AlCoCu2 [P-3m1] / PBE / density of states within about 0.4 eV of the Fermi level 0.689 states/eV per atom / largest spin moment on one atom 1.710 μB
Al8Co3Ni4Rh [P4/mmm], +1.5% shear strain between [110] and [001] / LDA / density of states within about 0.4 eV of the Fermi level 0.503 states/eV per atom / energy relative to the unstrained cell 1.141 meV/atom / shear stress 2.125 GPa